When a Zn atom (bonded to 4 O at 1.94 to 2.11 Å) in non-crystalline In-Zn oxide of metal composition In:Zn = 1:1 (non-defective cell, melt-quench realization 5) is calculated with HSE06 on r²SCAN geometries (remark: such values missed their lab check; a learned potential made the glass), the C_Q (e²qQ/h) of ⁶⁷Zn is 19.5 MHz.